Formula & Space group & Method & Result \\
\hline
Gd$_{2}$Pd$_{2}$O$_{5}$ & P4$_{2}$/m, #84 & r2SCAN & electron density-of-states effective mass 1.6 m₀; effective conduction band density of states (300 K) 4.9e+19 cm⁻³; spacing of the two lowest conduction bands in the spin channel of the CBM 0.97 eV; hole effective mass m$_{p}$* 3.8 m₀; hole DOS effective mass 5.1 m₀; valence-band effective DOS at 300 K 2.9e+20 cm⁻³ \\
RbBe$_{4}$(BO$_{3}$)$_{3}$ & Pnma, #62 & r2SCAN & electron density-of-states effective mass 0.58 m₀; effective conduction band density of states (300 K) 1.1e+19 cm⁻³; energy offset of the second conduction band from the first 0.55 eV; hole effective mass m$_{p}$* 7.6 m₀; hole DOS effective mass 8.7 m₀; valence-band effective DOS at 300 K 6.5e+20 cm⁻³ \\
AlCmO$_{3}$ & R$\bar{3}$c, #167 & r2SCAN & electron density-of-states effective mass 28 m₀; effective conduction band density of states (300 K) 3.7e+21 cm⁻³; spacing of the two lowest conduction bands in the spin channel of the CBM 0.00 eV; hole effective mass m$_{p}$* 2.1 m₀; hole DOS effective mass 9.4 m₀; valence-band effective DOS at 300 K 7.2e+20 cm⁻³ \\
Na$_{2}$Tl$_{3}$I$_{3}$Br$_{2}$ & I4/mmm, #139 & r2SCAN+rVV10 & electron density-of-states effective mass 1.4 m₀; effective conduction band density of states (300 K) 4e+19 cm⁻³; energy offset of the second conduction band from the first 0.11 eV; hole effective mass m$_{p}$* 0.58 m₀; hole DOS effective mass 1.6 m₀; valence-band effective DOS at 300 K 5.2e+19 cm⁻³ \\